Within GGA-PBEsol, SrO2 [I4/mmm] (at 12 GPa) is found to have a calculated minimum vertical band gap of 2.608 eV.
AgLi₂IrH₆ [P3̄m1, No. 164] (-0.5% biaxial strain in the (0001) plane) was studied in LDA, where its calculated minimum vertical band gap equals 2.462 eV.
Mg2BeCd3S6 [P3m1] was studied in HSE, where its calculated minimum vertical band gap equals 2.634 eV and its harmonic mean of the directional hole effective masses equals 0.578 m_e.
Within DD-r²SCANH, CS₂ [C2/c, No. 15] is found to have a calculated minimum vertical band gap of 4.969 eV.
4H-SnS2 [P63mc] (+2% uniaxial strain along [11-20]) was studied in r²SCAN+D3(BJ), where its calculated minimum vertical band gap equals 1.774 eV. When unstrained SnS2 (CdI2 type, P-3m1) is measured, the smallest direct gap is 2.88 eV (single crystal, forbidden direct transitions, optical absorption).
ScBr₂I [C2/m, No. 12] (+2.4% biaxial strain in the (001) plane) was studied in RS-DDH, where its calculated minimum vertical band gap equals 4.610 eV.
Within r²SCAN+rVV10, ZrSn₂S₆ [P3̄1c, No. 163] is found to have a calculated minimum vertical band gap of 1.130 eV.
Within MS0, C₂H₆Zn [P2₁/c, No. 14] is found to have a calculated minimum vertical band gap of 5.015 eV.
Within HSEsol, TlIF6 [R-3m] is found to have a calculated minimum vertical band gap of 4.776 eV and a median optical excitation energy of 9.149 eV.
Within rev-vdW-DF2, SbGa₃Se₆ [P2₁/m, No. 11] is found to have a calculated minimum vertical band gap of 0.715 eV.
NaLuAg₂Cl₆ [R3, No. 146] (at 6 GPa) was studied in HLE17, where its calculated minimum vertical band gap equals 4.681 eV.
Within HSE, ZnS [P6₃mc, No. 186] (at 5 GPa) is found to have a calculated minimum vertical band gap of 3.607 eV. When ZnS (β, F-43m) at ambient pressure is measured, the band gap is 3.54 eV (300 K).
C₆N₄ [P2₁/c, No. 14] (at 8 GPa) was studied in HSE03, where its calculated minimum vertical band gap equals 2.240 eV.
C₄H₁₀F₄GeS₂ [P2₁/c, No. 14] (at 3 GPa) was studied in HISS, where its calculated minimum vertical band gap equals 6.607 eV.
Within r²SCANh, Mg₂BeCd₃Te₆ [P3m1, No. 156] is found to have a calculated minimum vertical band gap of 2.134 eV.
Within M06-HF, wolframite-type ScTaO₄ (+2.4% uniaxial strain along [010], other dimensions held) is found to have a calculated minimum vertical band gap of 12.75 eV.
CdZnPbO₄ [P2/m, No. 10] was studied in HSE, where its calculated minimum vertical band gap equals 1.393 eV and its median optical excitation energy equals 7.606 eV.
SrZrO3 [Pnma] (+3% biaxial strain in the (100) plane) was studied in PBE0, where its calculated minimum vertical band gap equals 5.733 eV.
Within r²SCANh, NOCl [Pnma, No. 62] (at 3 GPa) is found to have a calculated minimum vertical band gap of 2.706 eV.
Within GGA-PBEsol, Pb₂Hf₇O₁₆ [R3̄, No. 148] is found to have a calculated minimum vertical band gap of 3.678 eV.
Mg₃S₂Te [P3̄m1, No. 164] (-1% uniaxial strain along [11-20]) was studied in PBE0, where its calculated minimum vertical band gap equals 2.396 eV.
ordered Hf₀.₅Zr₀.₂₅Ti₀.₂₅O₂ [C2/m, No. 12] (+0.5% biaxial strain in the (001) plane) was studied in DD-r²SCANH, where its calculated minimum vertical band gap equals 4.591 eV.
NaIBr [Cm, No. 8] was studied in GGA-PBEsol, where its calculated minimum vertical band gap equals 1.214 eV.
Ba₂ZnSeO₆ [R3̄m, No. 166] (on the lattice of Ba2ZnTeO6) was studied in HSE, where its calculated minimum vertical band gap equals 2.585 eV.
CsInSe₂ [C2/c, No. 15] was studied in HSE, where its calculated minimum vertical band gap equals 2.980 eV and its harmonic mean of the directional hole effective masses equals 1.305 m_e.
KNbO3 [P4mm] was studied in GW (G₀W₀@r²SCAN), where its calculated minimum vertical band gap equals 3.922 eV.
Within GW (G₀W₀@PBE), hexagonal La₂O₃ is found to have a calculated minimum vertical band gap of 5.786 eV. Measurements on La2O3 (C-form, Ia-3) find an optical gap of 5.6 eV (film, onset of strong absorption, UV absorption edge).
Ga₂Se₂Te [I4₁md, No. 109] (+1.5% biaxial strain in the (001) plane) was studied in GW (G₀W₀@HSE06), where its calculated minimum vertical band gap equals 3.236 eV.
Within HSE, ordered In₀.₅Al₀.₂₅Ga₀.₂₅S [P1, No. 1] is found to have a calculated minimum vertical band gap of 1.263 eV and a median optical excitation energy of 4.104 eV.
Within LDA, Cs₂PdHgBr₆ [I4/mmm, No. 139] (-1% uniaxial strain along [100]) is found to have a calculated minimum vertical band gap of 1.305 eV.
ordered Ba₀.₅Sr₀.₅Bi₂O₆ [C2/m, No. 12] (+1.6% biaxial strain in the (001) plane) was studied in HSE, where its calculated minimum vertical band gap equals 2.725 eV.
Within HSE, Y₃NbO₇ [Cmcm, No. 63] (+0.8% biaxial strain in the (001) plane) is found to have a calculated minimum vertical band gap of 4.591 eV, a harmonic mean of the directional hole effective masses of 1.819 m_e, a strain energy of 1.430 meV atom⁻¹ and an average in-plane normal stress (+ tensile, − compressive) of 2.222 GPa.